DFT results

| formula | space group | system | theory | remark | result | expt. |
|---|---|---|---|---|---|---|
| Ca2ZnO2Cl2 | I4/mmm | - | r2SCAN+rVV10 | - | formation energy -2.57 eV/atom | - |
| SiGe alloy (Ge fraction: 5%, dopant: B, doping level: 10^16.1/cm³, growth temperature: 700 °C) | - | - | VASP (PBEsol) | - | log10 of the holes per cm³ 16.42; supersaturation -0.688 eV | - |
| Hg₂CaF₆ | Immm, No. 71 | - | r2SCAN+rVV10 | - | net magnetic moment 0.00 μB/atom | - |
| BiLi₃HS₄ | P-6m2, No. 187 | - | r2SCAN+rVV10 | - | volume 17.5 Å³/atom | - |
| CaBa₂H₆ | P-62m, No. 189 | element: H, temperature: 600, vacancies: 2 | PET-MAD corrected by r2SCAN, by classical dynamics | - | log10 of H's tracer diffusion coefficient (or its upper limit) at 600 K with 2% of its sites empty, in dynamics under a potential corrected by DFT -5.72 cm²/s; log ionic conductivity of H (or its upper limit) at 600 K with 2% of its sites empty -0.49 log₁₀ of S/cm | - |
| PbAuCa | P-6m2, No. 187 | - | r2SCAN | - | formation energy -0.67 eV/atom | - |
| InBe₂AgTe₄ | I-4, No. 82 | - | r2SCAN | - | net magnetic moment 0.00 μB/atom | - |
| InNi₂Tb₅ | I4/mcm, No. 140 | Hᵢ | BEEF-vdW | 4f moments left out | binding energy of one added H atom 0.97 eV; volume that one added H atom takes up 1.1 Å³; change of the cell's net moment with one H atom added 0.00 μB | - |
| P-doped ZnTe (10^19 cm⁻³) grown at 800 °C with an anion share of 0.35 | - | - | Our DFT code (r2SCAN) | in holes, at the solubility limit | log10 of the doping limit per cm³ 20.07 | - |
| (1 0 0) Pt₃CaB surface | Pm-3m, No. 221 | - | r2SCAN+rVV10 | - | surface energy 1.14 J/m2 | - |
| Cu₂Y | P6/mmm, No. 191 | - | r2SCAN | - | net magnetic moment 0.00 μB/atom | - |
| ZnBaBr₄ | I4₁/a, No. 88 | - | r2SCAN | - | density 4.39 g/cm³; energy above competing phases 18 meV/atom; cohesive energy 3.25 eV/atom | - |
| SnNi₂ | P6₃/mmc, No. 194 | - | r2SCAN | - | formation energy -0.10 eV/atom | - |
| Si grown at 1200 °C and doped with Ga to 10^20.4 cm⁻³ | - | - | Our DFT code (r2SCAN) | in holes, at the solubility limit | log10 of the doping limit per cm³ 20.51 | - |
| ZnTe doped with phosphorus (10^17.5 cm⁻³) and sulfur (10^17.5 cm⁻³) at a growth temperature of 500 °C and an anion share of 0.5 | - | - | Our DFT code (r2SCAN) | an upper limit | log10 of the compensating charge per cm³ 12 | - |
| O'3-MnNaO₂ | - | - | r2SCAN+U | - | density 4.23 g/cm³; energy above competing phases -70 meV/atom | MnNaO2 (β, Pmmn): density = 4.2 g/cm³ |
| (0001) IrBa₂ surface | P-3m1, No. 164 | - | PBE | - | work function 1.95 eV | - |
| CaC6 | P63/mmc | no spin | r2SCAN+rVV10 | - | density 2.59 g/cm³; cohesive energy 7.00 eV/atom; states at Fermi level 0.21 per eV per atom | - |
| (0001) Pa₂Th₂CsAs₅ surface | R-3m, No. 166 | - | PBE | - | surface energy 0.33 J/m2 | - |
| 4H polytype of SiC containing 10^19.3 Al atoms/cm³ and 10^20 Sn atoms/cm³ as dopants after growth at 2175 °C in a 10^−1 bar hydrogen ambient with anion share 1 | - | - | VASP (PBEsol with hybrid band edges) | hydrogen from H2 or its compound with the anion, whichever gives it the lower chemical potential; in holes, at the solubility limit | log10 of the doping limit per cm³ 18.05 | - |
| PaTe₂ | P-3m1, No. 164 | - | r2SCAN+D4 | - | formation energy -0.98 eV/atom | - |
| Rh on AlP-capped GaP(110) (cap thickness: 1 atomic layers) | - | - | Our DFT code (PBE) | - | electron barrier 1.61 eV; log10 of the density of mid-gap states 13.91 per eV and cm²; work of separation 1.79 J/m²; pinning slope S 0.11 | - |
| H in Ir doped with 200 ppm Rh at T = 530 °C | - | - | Our DFT code (LDA) | - | migration barrier 0.510 eV; trap's binding energy 0.134 eV; log10 of the apparent Sieverts' constant in mol/(m³ Pa^½) -4.52; log10 of the permeability in mol/(m s Pa^½) -14.35 | - |
| (3 1 1) ThP₂ surface | Fm-3m, No. 225 | - | r2SCAN+rVV10 | - | surface energy 0.20 J/m2 | - |
| CaV2O6 | C2/m | - | r2SCAN | - | electronic permittivity by r2SCAN 3.74 | - |
| BeCsPO₄ | P6₃mc, No. 186 | - | HSE06 | - | calculated band gap 7.36 eV | - |
| (2 1 0) HfRaS₃ surface | Pm-3m, No. 221 | - | r2SCAN+rVV10 | - | surface energy 0.89 J/m2 | - |
| cubic BAs | F-43m, No. 216 | - | HSE06 | - | calculated least direct gap 4.11 eV | smallest direct gap = 4.12 eV (298 K, ellipsometry) |
| GaAs grown in a hydrogen ambient (10^−1 bar, 720 °C, anion share 0.75) with Mg at a doping level of 10^18.3 cm⁻³ and given a post-growth anneal at 550 °C | - | - | VASP (PBEsol) | - | log10 of the holes per cm³ 18.30; log10 of the compensating charge per cm³ 14.55; log10 of the solubility per cm³ 19.52; supersaturation -0.384 eV | - |
| Rh₂CaB₂ | Fddd, No. 70 | - | r2SCAN+rVV10 | - | density 6.23 g/cm³; energy above competing phases -30 meV/atom; cohesive energy 5.97 eV/atom; states at Fermi level 0.16 per eV per atom | - |
| Ni₂SrRaSi₂ | Pmc2₁, No. 26 | - | r2SCAN | - | density 5.59 g/cm³; energy above competing phases 26 meV/atom; cohesive energy 4.11 eV/atom; states at Fermi level 0.61 per eV per atom | - |
| Ni₄MgAs₂ | P4₂/mnm, No. 136 | - | r2SCAN | - | calculated band gap 0.00 eV | - |